Simulation summary

crystal; space group; theory; result
Sn2GeTe3; #71; r2SCAN+rVV10; "mean Bader effective charge Q_B of Sn 0.68 e; mean Bader effective charge Q_B of Ge 0.44 e; mean Bader effective charge Q_B of Te -0.60 e"
NiMg30CaO32; #123; r2SCAN+U; "mean Bader effective charge Q_B of Ca 1.47 e; mean Bader effective charge Q_B of Mg 1.74 e; mean Bader effective charge Q_B of Ni 1.25 e; mean Bader effective charge Q_B of O -1.72 e"
Hg3Ga4I4; C2/m; r2SCAN+rVV10; "mean Bader effective charge Q_B of Hg -0.04 e; mean Bader effective charge Q_B of Ga 0.54 e; mean Bader effective charge Q_B of I -0.51 e"
PtNiCoHf; #47; r2SCAN; "mean Bader effective charge Q_B of Hf 1.73 e; mean Bader effective charge Q_B of Co -0.18 e; mean Bader effective charge Q_B of Ni -0.29 e; mean Bader effective charge Q_B of Pt -1.25 e"
RuAcO4Cl; #12; r2SCAN; "mean Bader effective charge Q_B of Ac 2.39 e; mean Bader effective charge Q_B of Ru 2.17 e; mean Bader effective charge Q_B of Cl -0.76 e; mean Bader effective charge Q_B of O -0.95 e"
LaPS; #62; r2SCAN; "mean Bader effective charge Q_B of La 1.82 e; mean Bader effective charge Q_B of P -0.56 e; mean Bader effective charge Q_B of S -1.26 e"
Zr3Co2; C2/m; r2SCAN; "mean Bader effective charge Q_B of Zr 1.07 e; mean Bader effective charge Q_B of Co -1.61 e"
NiKIO6; #149; r2SCAN; "mean Bader effective charge Q_B of K 0.90 e; mean Bader effective charge Q_B of Ni 1.57 e; mean Bader effective charge Q_B of I 3.58 e; mean Bader effective charge Q_B of O -1.01 e"
Zn2Pt2Sr; #139; r2SCAN; "mean Bader effective charge Q_B of Sr 1.43 e; mean Bader effective charge Q_B of Pt -1.04 e; mean Bader effective charge Q_B of Zn 0.32 e"
ZrSc8; #42; r2SCAN; "mean Bader effective charge Q_B of Sc 0.40 e; mean Bader effective charge Q_B of Zr -2.91 e"
SrLiCsCl4; #11; r2SCAN+rVV10; "mean Bader effective charge Q_B of Cs 0.88 e; mean Bader effective charge Q_B of Li 0.89 e; mean Bader effective charge Q_B of Sr 1.64 e; mean Bader effective charge Q_B of Cl -0.85 e"
BiPd4Ba2As3; #115; r2SCAN; "mean Bader effective charge Q_B of Ba 1.30 e; mean Bader effective charge Q_B of Pd -0.38 e; mean Bader effective charge Q_B of Bi 0.22 e; mean Bader effective charge Q_B of As -0.43 e"
Mg4Ca5Ba; #123; r2SCAN; "mean Bader effective charge Q_B of Ba 0.49 e; mean Bader effective charge Q_B of Ca 0.98 e; mean Bader effective charge Q_B of Mg -1.35 e"
NpMnBr5; #15; r2SCAN+U; "mean Bader effective charge Q_B of Mn 1.34 e; mean Bader effective charge Q_B of Np 2.02 e; mean Bader effective charge Q_B of Br -0.67 e"
Sr2Sb3; #14; r2SCAN+rVV10; "mean Bader effective charge Q_B of Sr 1.40 e; mean Bader effective charge Q_B of Sb -0.93 e"
Ga5Ir3; #118; r2SCAN; "mean Bader effective charge Q_B of Ir -1.02 e; mean Bader effective charge Q_B of Ga 0.61 e"
CuKCsCl4; #11; r2SCAN+U+rVV10; "mean Bader effective charge Q_B of Cs 0.88 e; mean Bader effective charge Q_B of K 0.86 e; mean Bader effective charge Q_B of Cu 0.95 e; mean Bader effective charge Q_B of Cl -0.67 e"
K6Ge2O7; #14; r2SCAN; "mean Bader effective charge Q_B of K 0.84 e; mean Bader effective charge Q_B of Ge 2.36 e; mean Bader effective charge Q_B of O -1.39 e"
Mg2CaSr2; #127; r2SCAN; "mean Bader effective charge Q_B of Sr 1.18 e; mean Bader effective charge Q_B of Ca 0.77 e; mean Bader effective charge Q_B of Mg -1.56 e"
ScPd3Au3; R-3; r2SCAN; "mean Bader effective charge Q_B of Sc 1.71 e; mean Bader effective charge Q_B of Pd -0.23 e; mean Bader effective charge Q_B of Au -0.34 e"
Co2Rb3Br8; #166; r2SCAN+U+rVV10; "mean Bader effective charge Q_B of Rb 0.87 e; mean Bader effective charge Q_B of Co 1.07 e; mean Bader effective charge Q_B of Br -0.59 e"
Si2Se; #63; r2SCAN+rVV10; "mean Bader effective charge Q_B of Si 0.53 e; mean Bader effective charge Q_B of Se -1.05 e"
Hf2MnRu; P4/mmm; r2SCAN; "mean Bader effective charge Q_B of Hf 1.27 e; mean Bader effective charge Q_B of Mn -0.72 e; mean Bader effective charge Q_B of Ru -1.81 e"
Ni4Ti2ZrAs4; #6; r2SCAN; "mean Bader effective charge Q_B of Zr 1.65 e; mean Bader effective charge Q_B of Ti 1.42 e; mean Bader effective charge Q_B of Ni -0.19 e; mean Bader effective charge Q_B of As -0.93 e"
CeFe2TiO6; P21/c; r2SCAN+U; "mean Bader effective charge Q_B of Ce 2.37 e; mean Bader effective charge Q_B of Fe 1.46 e; mean Bader effective charge Q_B of Ti 2.41 e; mean Bader effective charge Q_B of O -1.28 e"
ZnRhY3; #69; r2SCAN; "mean Bader effective charge Q_B of Y 1.35 e; mean Bader effective charge Q_B of Rh -2.37 e; mean Bader effective charge Q_B of Zn -1.67 e"
NaIn5S8; F-43m; r2SCAN; "mean Bader effective charge Q_B of Na 0.84 e; mean Bader effective charge Q_B of In 1.44 e; mean Bader effective charge Q_B of S -1.01 e"
KAsO3; P-1; r2SCAN; "mean Bader effective charge Q_B of K 0.89 e; mean Bader effective charge Q_B of As 2.76 e; mean Bader effective charge Q_B of O -1.22 e"
Mo3V2Ti2; #12; r2SCAN; "mean Bader effective charge Q_B of Ti 1.00 e; mean Bader effective charge Q_B of V -0.05 e; mean Bader effective charge Q_B of Mo -0.64 e"
Bi2Ra3O6; #139; r2SCAN; "mean Bader effective charge Q_B of Ra 1.59 e; mean Bader effective charge Q_B of Bi 1.72 e; mean Bader effective charge Q_B of O -1.37 e"
CsCmMo2O8; Pccm; r2SCAN; "mean Bader effective charge Q_B of Cs 0.92 e; ⟨q_Bader⟩(Cm) 2.25 e; mean Bader effective charge Q_B of Mo 2.73 e; mean Bader effective charge Q_B of O -1.08 e"
ZnRuNi2; #123; r2SCAN; "mean Bader effective charge Q_B of Ni -0.09 e; mean Bader effective charge Q_B of Ru -0.02 e; mean Bader effective charge Q_B of Zn 0.21 e"